Compound & Symmetry & System & Functional & Remark & Specific surface energy [J/m2] \\
\hline
Rh5Zn4Si & P4/mmm & (101) surface, 11.6 Å film & HSE06 & doubtful: it includes the strain energy of another functional's geometry & 2.1 \\